Zn2CdMgSe4 [I-42m], Vac_Zn, in the growth limit that most favours this defect / r²SCAN+rVV10 with HSE06 band edges (remark: further charges may be stable) / formation energy (EF = Eg/2): 1.56 eV
Ba2LaBiO6 [C2/m], Mn on Bi's site / DFT-HSE06 / transition level ε(-1/-4) measured from the VBM: 3.06 eV / transition level ε(-1/-4) measured down from the CBM: 0.43 eV
CdCsAsSe3 [P21/c], self-trapped electron polaron / r²SCAN+rVV10 / energy gain upon self-trapping: 0.68 eV / energy level below the conduction band minimum: 1.54 eV / lattice distortion energy: 0.86 eV
BaAu2GeTe4 [I222], (011) surface, ending in Ba over Te / r²SCAN+rVV10 / work function: 2.81 eV